Computed values

Within PBE+D2, orthorhombic Li₃NbS₂Te₂ (#35) is found to have a formation energy referenced to the P4̄3m phases of Li₃NbS₄ and Li₃NbTe₄ of -4.667 meV/atom.